First-principles data

formula	space group	theory	result	observed
AlCsGe₃O₈	No. 2	r²SCAN+rVV10	theoretical density 5.32 g/cm^3; formation energy with respect to competing phases 13 meV/atom; cohesive energy (E_coh) 5.26 eV/atom	-
AlKSbCl₇	No. 146	GGA-PBE	atomic volume 37.3 Å³/atom	-
Li2Nb7O11	P-3m1	r²SCAN	atomic volume 11.8 Å³/atom	-
Ru2AsP3	Pm	r²SCAN	compression modulus 189 GPa	-
BeMg₂N₂	No. 72	HSE	magnetization M 0.00 Bohr magnetons per atom	-
MnMoO4	F-43m	r²SCAN	magnetization M 0.00 Bohr magnetons per atom	-
Pd2AuAl	P4/mmm	r²SCAN	magnetization M 0.00 Bohr magnetons per atom	-
TaInS₂	No. 187	r²SCAN+rVV10	atomic volume 20.5 Å³/atom	-
Ca2Fe2O5	Ima2	GGA-PBE	theoretical density 3.99 g/cm^3; formation energy with respect to competing phases -45 meV/atom; cohesive energy (E_coh) 5.33 eV/atom	Ca2Fe2O5 (Pnma): density 4.01 g/cm³
CuZn2AlSe4	I-42m	HSE	computed VBM–CBM gap 2.19 eV	-
Sc2WNi2C5	I4/mmm	r²SCAN	heat of formation -0.26 eV/atom	-
Li2CuSiO4	I-42m	r²SCAN	compression modulus 107 GPa	-
Ag₂BaTe₂	No. 139	HSE	computed VBM–CBM gap 1.54 eV	-
Cu₂La₄S₃	No. 164	r²SCAN, from the Fermi surface	average plasma frequency ω_p 3.35 eV	-
MgIr	Pm-3m	r²SCAN	theoretical density 12.19 g/cm^3; cohesive energy (E_coh) 4.71 eV/atom; total density of states (TDOS) at E_F 0.747 per eV per atom	-
CsHgCl3	I4/mcm	r²SCAN with spin-orbit coupling	spin splitting at the top of the valence band with the r2SCAN meta-GGA 0.000 meV; Rashba spin-orbit coupling strength at the top of the valence band in r2SCAN 0.00 eV Å; CB-edge spin splitting Δ_c from r2SCAN 0.000 meV; Rashba coupling strength α_R at the bottom of the conduction band in r2SCAN 0.00 eV Å; valley splitting at the valence band maximum (r2SCAN) 0.000 meV	-
CuPS	Cm	HSEsol	magnetization M 0.00 Bohr magnetons per atom	-
Pd₂Mo	No. 71	r²SCAN	atomic volume 14.8 Å³/atom	-
CaLiF₃	No. 63	HSE	computed E_g^dir 10.43 eV	-
MnCdO₃	No. 148	r²SCAN+U	theoretical density 6.34 g/cm^3	-
FeSbOF₅	No. 74	r²SCAN+U	heat of formation -2.35 eV/atom	-
Hg₄Sc₃C	No. 71	r²SCAN	magnetization M 0.13 Bohr magnetons per atom	-
SbBr₄Cl	No. 2	r²SCAN+D4	theoretical density 4.13 g/cm^3; formation energy with respect to competing phases 13 meV/atom	-
Ni3Be5Si	P3m1	GGA-PBE	computed VBM–CBM gap 0.00 eV	-
scandium niobate	No. 12	r²SCAN	compression modulus 166 GPa	-
MnTaGe	No. 189	GGA-PBE	theoretical density 11.64 g/cm^3; formation energy with respect to competing phases 15 meV/atom; cohesive energy (E_coh) 5.55 eV/atom; total density of states (TDOS) at E_F 0.53 per eV per atom	-
ReFeO₅	No. 15	r²SCAN+U	computed E_g^dir 1.94 eV	-
Ta2OsIr	I4/mmm	GGA-PBE	heat of formation -0.39 eV/atom	-
CsSrSb	P4/nmm	r²SCAN	theoretical density 3.91 g/cm^3; formation energy with respect to competing phases -82 meV/atom; cohesive energy (E_coh) 2.68 eV/atom	-
zircon-type hafnium silicate	-	HSE	computed E_g^dir 7.66 eV	-
Cs3TeI	R3c	HSE	computed VBM–CBM gap 2.16 eV	-
GaTaSc	No. 129	GGA-PBE	computed VBM–CBM gap 0.00 eV	-